DFT results

With r2SCAN+U, we obtain for the (100) surface of GaCrTeO6 [P42nm] (ending in 3 O over GaCrTe) a m$_{loc}$ of the uppermost Cr sites of 2.25 μB. With r2SCAN with HSE06 band edges, we obtain for S on Si's site in diamond cubic Si [Fd-3m] (remark: further charges may be stable) a FWHM at 300 K of the luminescence from electron capture by a centre of charge +2 of 0.18 eV. Calculations on the neutral V$_{\mathrm{Os}}$ defect in perovskite OsNaO$_{3}$ (in the osmium-rich limit) with DFT-r2SCAN yield a formation energy without structural relaxation of 6.92 eV and a change in net magnetisation of 2 μB. With DFT-r2SCAN, we obtain for the (10-12) surface of Mg2CdO3 [P-3m1] (ending in Mg2CdO3 over Mg2CdO3, from the bulk band edges) a CBM depth below vacuum of 2.5 eV. Calculations on vacancy-assisted diffusion of substitutional Si on Hf sites in monoclinic hafnium dioxide [P2$_{1}$/c] (q=-4) with DFT-r2SCAN yield a migration energy along [1 -1 -1] of 4.83 eV, a highest TS energy among impurity hops of 4.11 eV and a migration barrier ΔE$_{m}$ in all three dimensions (upper limit) of 5.05 eV. With DFT-r2SCAN, we obtain for a substitutionally disordered alloy of Cu$_{3}$As$_{0.5}$Fe$_{0.5}$S$_{4}$ [I-42m] a mean abs. μ$_{spin}$ in Cu spheres of 0.09 μB and a mean abs. μ$_{spin}$ in Fe spheres of 3.28 μB. With DFT-r2SCAN, we obtain for a random alloy of GdYWO6 [P212121] a formation enthalpy of -3.3 eV per atom. Calculations on the O$_{\mathrm{Te}}$ defect in orthorhombic ruthenium ditelluride (under the most favorable growth conditions for the defect) with r2SCAN with HSE06 band edges (remark: further charges may be stable) yield a defect formation energy ΔH$_{D}$,q (q = +2, E$_{F}$ = E$_{V}$) of 3.56 eV, a defect formation energy ΔH$_{D}$,q (q = 0, E$_{F}$ = E$_{V}$) of 2.82 eV, a defect formation energy ΔH$_{D}$,q (q = -1, E$_{F}$ = E$_{V}$) of 3.81 eV, a defect formation energy ΔH$_{D}$,q (q = -2, E$_{F}$ = E$_{V}$) of 4.76 eV and a defect formation energy ΔH$_{D}$,q (q = -3, E$_{F}$ = E$_{V}$) of 6.19 eV. With r2SCAN with HSE06 band edges, we obtain for Zr on La's site in tetragonal LaVO4 [I41/amd] (in the growth that favours it most) (remark: further charges may be stable) a formation energy for E$_{F}$ in the middle of the band gap of -0.08 eV. Calculations on the O$_{\mathrm{i}}$ defect in ZnCdO$_{2}$ [Pna2$_{1}$] with r2SCAN with HSE06 band edges yield a number of unpaired electrons in the +1 charge state of 1 and a number of unpaired electrons in the 0 charge state of 0.00. With DFT-r2SCAN, we obtain for Ag2O3 [Fdd2] an energy above the hull (EAH) of 86 meV atom⁻¹, a cohesive energy of 2.90 eV per atom and a ρ$_{calc}$ of 7.00 g cm⁻³. In experiments on it, the density is 7.084 g/cm³. With DFT-r2SCAN, we obtain for the (01-12) surface of Ba4Ir2O9 [P-3m1] (ending in half a plane of O over Ir, 2 O and BaO) a tensile surface stress τ averaged over in-plane directions of -0.5 N/m.